Simulation summary

crystal & space group & functional & theoretical electronic band gap [eV] \\
\hline
BaCaP4O12 & #14 & r2SCAN+rVV10 & 6.38 \\
BaLaF5 & #15 & GW (G0W0@HSE06) & 11.50 \\
Ca2PF & #166 & HSE06 hybrid DFT & 1.96 \\
AuInO2 & #194 & HSE06 hybrid DFT & 1.06 \\